First-principles data

When tetragonal (P42/nmc) Hf₀.₅Zr₀.₅O₂ co-doped with 12.5 at.% Lu and 12.5 at.% Ta (cation basis) (no applied stress, one SQS realization with cell contents Hf₁₂Zr₁₂Lu₄Ta₄O₆₄) is calculated with PBEsol (remark: the same calculation in r2SCAN+rVV10 missed its lab check), the total energy difference with respect to the polar Pca2_1 polymorph is 21.3 meV per formula unit.

We ran RPBE on rescaled PBEsol geometries on a surface step running in the [011] direction on the (100) facet with aluminum termination of AlRu [Pm3̄m] (unreconstructed, one layer high, from the vicinal (3 -1 1) surface with terraces 6.3 Å wide, second lowest-energy edge termination in PBEsol at midway chemical potentials, whose least coordinated atom is Al with 4 neighbours, with 1 more Al atom per period than the crystal and its terraces would have) (remark: the same calculation in r2SCAN+rVV10 missed its lab check) and found that its step formation energy per period at chemical potentials midway between the elemental limits is 1764 meV, its formation energy per unit length of step edge (chemical potentials centered between the pure-element bounds) is 413.0 meV/Å, its formation energy per step period at the chemical potential of elemental ruthenium is 2393 meV and its formation energy per step period at the chemical potential of elemental aluminum is 1135 meV.

We ran r2SCAN+rVV10 on perovskite SrTiO₃:Hf (1 Hf_Ti per 4 f.u.) (film orientation: (110), biaxial strain: +2%, SG: P1, axes: pseudocubic, a ≤ b) (remark: not checked against measurements; for one orientation of the dopants) and found that its unit-cell edge length a is 3.958 angstrom, its lattice constant b is 3.958 angstrom, its c lattice parameter is 4.025 angstrom, its formula unit volume Vfu is 63.02 Å^3, its mean metal–anion–metal bridging angle between octahedra is 168.0 deg and its maximum deviation of the cell angles from 90° is 1.9 deg.

When gaseous MoCpCl(CO)2 is calculated with ωB97M-V//ωB97X-D3(BJ), the singlet–triplet gap (ET − ES) is 5.5 kJ/mol.